First-principles data

| Compound | Space group | Theory | Calculated energy band gap [eV] |
|---|---|---|---|
| LuAuS2 | R-3m | DFT-PBE | 1.77 |
| PbBi4Te4S3 | P-3m1 | DFT-HSE06 | 0.69 |
| Ba3Si2B6O16 | P-1 | DD-r²SCANH with spin-orbit coupling | 9.00 |
| Pt2TeSe3 | P3m1 | DFT-HSE06 | 0.42 |